First-principles data

Calculations on Mn4Al5Pb (P4/nmm) with r²SCAN yield a formation energy of -0.22 eV per atom.
With r²SCAN, we obtain for BaLiP (P6₃/mmc, #194) a formation energy of -1.10 eV per atom.
With PBEsol, we obtain for LiTiV2N4 (Cmmm) a formation energy of -1.28 eV per atom.
Calculations on Ti₅Cu₂O₁₂ (P2/c, #13) with r2SCAN+U+rVV10 yield a formation energy of -2.72 eV per atom.
Calculations on HgCdTe2 (I-42m) with r2SCAN+rVV10 yield a formation energy of -0.28 eV per atom.
Calculations on AgAl23Sn12Te12 (P1) with HSEsol yield a formation energy of -0.14 eV per atom.
Calculations on LaYAl2O6 (P21/m) with r²SCAN yield a formation energy of -3.60 eV per atom.
With r²SCAN, we obtain for BaPdSi (P213) a formation energy of -0.80 eV per atom.